Computed values

ordered AgSi₀.₅Sn₀.₅ [#123] by LDA (remark: doubtful) → average electron speed at the Fermi level 10.45 10⁵ m/s